Computed values

Ca2Pt7GaSi3 [I-4m2], neutral Si vacancy (5-fold site), 26-atom cell; HSE06; density of states within about 0.4 eV of the Fermi level 0.304 states/eV per atom
Al₂GaAu₃ [P2₁/m]; r²SCAN+D3(BJ)+SOC; density of states within about 0.4 eV of the Fermi level 0.257 states/eV per atom